Simulation summary

r²SCAN run on cassiterite (SnO2), Se-for-O substitution (remark: this charge state isn't settled) finished: local moment on the Se atom (charge +1, in its PAW sphere) = 0.41 μB